Simulation summary

CaZrGeO5 in No. 15 by r²SCAN => calculated energy gap 4.53 eV
Sc3As2S in Immm by N12-SX => calculated energy gap 0.00 eV